We ran r2SCAN meta-GGA on Al dopant on the Ge lattice site at the Shockley partial with 90° between its line and Burgers vector in germanium (Ge) [Fd-3m, No. 227] (Burgers vector 1/6⟨112⟩, line along ⟨110⟩, glide plane (111), core structure: glide set, with the single-period reconstruction, one defect per 16.1 Å of line) and found that its distance from Al to its nearest atom (at the core, charge -1) is 2.47 Å, its Löwdin charge of Al (at the core, charge -1) is 0.15 e, its distance of its best site from the core's centre (charge -1) is 3.5 Å and its excess Voronoi volume of its best site in the clean core (charge -1) is 7.0 %.

When Al interstitial at the C-core Lomer dislocation in silicon carbide (SiC) [F-43m, No. 216] (Burgers vector 1/2⟨110⟩, line along ⟨110⟩, glide plane (001), core structure: 5/7 ring, one defect per 12.3 Å of line) is calculated with r2SCAN meta-GGA (remark: the crystal between the cell's cores is strongly sheared), the distance from Al to its nearest atom (in the bulk, charge +3) is 1.89 Å and the Löwdin charge of Al (in the bulk, charge +3) is 0.89 e.